Calculated properties

According to r2SCAN meta-GGA, a Ga atom (bonded to 4 O at 1.83 to 1.92 Å) in amorphous InGaZnO4 quenched at 3 K/ps (defect-free, melt-quenched sample 1) (remark: such values missed their lab check; a learned potential made the glass) has a ⁷¹Ga quadrupole coupling C_Q (eQV_zz/h) of 15.9 MHz and an asymmetry parameter of the nuclear quadrupole interaction of 0.67.